r²SCAN, against HSE06's band edges run on B3 AlP, oxygen interstitial (O_{i}) finished: EA − EV = 1.73 eV, trap depth of the deepest defect level, relative to the nearest band edge = 0.56 eV
r²SCAN+rVV10, against HSE06's band edges run on Ba3TaAs3O [Pnma], V on Ta's site finished: EA − EV = 1.42 eV, trap depth of the deepest defect level, relative to the nearest band edge = 0.22 eV
a hydrogen-like model (on r²SCAN+rVV10's band mass) run on AgCuCdSiTe4 [I-4, tetragonal], sodium incorporated on the cadmium sublattice (Na_{Cd}) (remark: a hydrogen-like estimate) finished: EA − EV = 0.04 eV, trap depth of the deepest defect level, relative to the nearest band edge = 0.04 eV
r²SCAN, against HSE06's band edges run on Cu2CdSnSeS3 [Cm], interstitial O finished: EA − EV = 0.64 eV, trap depth of the deepest defect level, relative to the nearest band edge = 0.33 eV
r²SCAN+rVV10, against HSE06's band edges run on Ga7Te10 [R32], Co on Ga's site finished: EA − EV = 0.51 eV, trap depth of the deepest defect level, relative to the nearest band edge = 0.51 eV, defect luminescence band maximum = 0.53 eV, classical carrier capture barrier ΔEb = 0.13 eV
r²SCAN+rVV10, against HSE06's band edges run on ordered Cd0.875Zn0.125Te [F-43m, cubic], copper incorporated on the cadmium sublattice (Cu_{Cd}) finished: EA − EV = 0.57 eV, trap depth of the deepest defect level, relative to the nearest band edge = 0.57 eV
r²SCAN, against HSE06's band edges run on Zn2GaPN4 [I-4, tetragonal], vanadium incorporated on the phosphorus sublattice finished: EA − EV = 3.35 eV, trap depth of the deepest defect level, relative to the nearest band edge = 0.53 eV, defect luminescence band maximum = 2.76 eV, classical carrier capture barrier ΔEb = 3.26 eV
a hydrogen-like model (on r²SCAN+rVV10's band mass) run on Pb2SbI [R-3m, rhombohedral], cobalt interstitial (Co_{i}) (remark: a hydrogen-like estimate) finished: EA − EV = 0.00 eV, trap depth of the deepest defect level, relative to the nearest band edge = 0.00 eV
r²SCAN, against HSE06's band edges run on Mg2SnGeP4 [I-4, tetragonal], titanium incorporated on the tin sublattice (Ti_{Sn}) finished: EA − EV = 1.53 eV, trap depth of the deepest defect level, relative to the nearest band edge = 0.74 eV
r²SCAN, against HSE06's band edges run on Be2SnGeP4 [I-4, tetragonal], chromium incorporated on the germanium sublattice (Cr_{Ge}) finished: EA − EV = 0.99 eV, trap depth of the deepest defect level, relative to the nearest band edge = 0.64 eV
r²SCAN+rVV10, against HSE06's band edges run on Zn3TeSe2 [Cc, monoclinic], silver incorporated on the zinc sublattice (Ag_{Zn}) finished: EA − EV = 0.66 eV, trap depth of the deepest defect level, relative to the nearest band edge = 0.66 eV, defect luminescence band maximum = 1.46 eV, classical carrier capture barrier ΔEb = 3.43 eV
r²SCAN+rVV10, against HSE06's band edges run on GeAs4Se7 [P-3m1, trigonal], iron incorporated on the arsenic sublattice (Fe_{As}) finished: EA − EV = 0.36 eV, trap depth of the deepest defect level, relative to the nearest band edge = 0.36 eV
a hydrogen-like model (on r²SCAN+rVV10's band mass) run on Hg4BeSe5 [I-4], interstitial F (remark: a hydrogen-like estimate) finished: EA − EV = 0.01 eV, trap depth of the deepest defect level, relative to the nearest band edge = 0.01 eV
r²SCAN, against HSE06's band edges run on GaTaO4 [Pnc2, orthorhombic], cadmium incorporated on the gallium sublattice (Cd_{Ga}) finished: EA − EV = 1.14 eV, trap depth of the deepest defect level, relative to the nearest band edge = 1.14 eV
r²SCAN, against HSE06's band edges run on HgGa4P4Se [R3m, rhombohedral], manganese incorporated on the gallium sublattice (Mn_{Ga}) finished: EA − EV = 0.12 eV, trap depth of the deepest defect level, relative to the nearest band edge = 0.12 eV
r²SCAN, against HSE06's band edges run on Mg6NiO8 [Fm-3m, cubic], gallium incorporated on the nickel sublattice (Ga_{Ni}) finished: EA − EV = 1.22 eV, trap depth of the deepest defect level, relative to the nearest band edge = 1.22 eV, defect luminescence band maximum = 1.27 eV, classical carrier capture barrier ΔEb = 0.58 eV